First-principles data

gas-phase reaction Ag(hfac)(thf) → Ag(hfac) + THF, hfac: hexafluoroacetylacetonato, thf: tetrahydrofuran | a collision-limit estimate on ωB97M-V//PBE0-D3(BJ) (remark: not checked against measurements) | upper limit of log10 k∞ (k∞ in s⁻¹) at 200 °C 10.1 | upper limit of log10 k∞ (k∞ in s⁻¹) at 300 °C 11.7 | upper limit of log10 k∞ (k∞ in s⁻¹) at 400 °C 12.7
diamond-cubic Ge (Fd-3m), interstitial H next to interstitial O, in its lowest form at each charge | HSE06 hybrid DFT | V$_{rel}$ (q = +1, E$_F$ = VBM) 19.3 Å^3 | relaxation volume for q = +1, E$_F$ at the CBM 27.5 Å^3 | lowest (most negative or least positive) strain derivative of the formation energy among defect orientations, (001) biaxial tension, charge state +1, Fermi level at the valence band maximum -116 meV/% | max. slope of formation energy vs. (001) biaxial tensile strain across orientational variants of the defect, q = +1, E$_F$ = VBM -109 meV/% | rate of change of the formation energy with uniaxial-stress tensile strain along [110], q = +1, Fermi energy at the valence band edge, lowest value over orientations -97 meV/% | upper limit over orientations of the formation energy vs. tensile strain slope, uniaxial stress along [110], charge +1, Fermi energy at the valence band edge -9 meV/%
CuAl$_2$ (I4/mcm), F substituting for Cu in an off-center position | RPBE + defect scattering theory (remark: not checked against measurements) | Δρ$_0$,avg/c in the dilute limit 7.02 μΩ cm per at.%
the reaction Ti(N(CH3)2)4* + H* → Ti(N(CH3)2)3* + HN(CH3)2* on Si-terminated C49-TiSi2(021) (axes a < c < b) | rev-vdW-DF2 (remark: the saddle is only one stage's, and another may be higher; DFT didn't follow the whole path) | stretched Ti-N bond length in the TS geometry (bond breaking) 2.96 Å | N-H separation at the saddle point for the nascent bond 1.03 Å | imaginary frequency of the transition state (magnitude, rigid slab) 69 cm^-1 | net Bader charge of the adsorbate at the transition state -0.22 e | ZPE correction to E$_a$,fwd 0.11 eV